Within DFT-HSE06, Ta2TiN3 (P6_3/mmc) is found to have a computed energy gap of 0.00 eV.